DFT results

orthorhombic potassium silver carbonate in Pcca, No. 54, neutral vacancy on the C sublattice (V_C), 24 atoms per supercell
functional: WC
net spin moment of the cell: 2 μB
largest spin moment on one atom: 1.131 μB

Ba2GaSn6 in Fm-3m, Al substituting for Ga, 1 in 4
functional: r2SCAN+SOC
substitution energy: 0.24 eV

monoclinic BaYLiSe3 in P21/m, No. 11
functional: PET-OMAD-S (machine-learned potential)
elastic Debye temperature: 247.8 K

cubic Ca6Ag16N in Im-3m, No. 229, neutral native Ag interstitial (Ag_i), 46-atom supercell, referenced to the pure elements
functional: vdW-DF-cx
remark: doubtful: it includes the strain energy of another functional's geometry
formation energy: 1.70 eV